Pca2_1 Hf₀.₅Zr₀.₅O₂ (001) slab in vacuum (6 cation layers), P ∥ c, alternating Hf/Zr planes, 2 H₂O(ads) per face and 1 H⁺ moved (P+ face → P− face) per 26 Å²
functional: one-shot HSE06 on r2SCAN+rVV10 orbitals and geometries
remark: this method missed its lab check; sensitive to the arrangement of H; the k-mesh can miss a band edge
ionization energy from the bulk VBM at the positive polar surface: 6.77 eV
IP (bulk VBM, P⁻ surface): 6.23 eV

free-standing (1̄01) slab of monoclinic (P21/c) HfO₂ with 8 cation layers, 35 Å² surface cell, 3 O swapped for NH on each of the top and bottom faces
functional: r2SCAN+rVV10
remark: not checked against measurements; sensitive to the arrangement of H; the k-mesh can miss a band edge
IP (average of both sides): 4.74 eV
electron affinity E_vac − EC (avg. of both sides): 0.80 eV
theoretical E_gap (counting any surface states): 3.94 eV

a free-standing (001) film of 2 cation layers cut from monoclinic (P21/c) ZrO2, with 2 H2O taken up on each face per 27 Å² cell
functional: r2SCAN+rVV10
remark: not checked against measurements; sensitive to the arrangement of H; the k-mesh can miss a band edge
IP (average of both sides): 6.52 eV
electron affinity E_vac − EC (avg. of both sides): 2.10 eV
theoretical E_gap (counting any surface states): 4.42 eV